According to the study of doping limits (r2SCAN, against HSE06's band edges), Cd1 Lu2 O4 in Fd3̄m, no. 227 has a CBM energy minus n-type Fermi-level pinning energy of 0.618 eV and a p-type dopability limit above the valence band edge of 1.62 eV.
According to r2SCAN, Au in Fm-3m has a ΔEf of 0.0 eV atom⁻¹.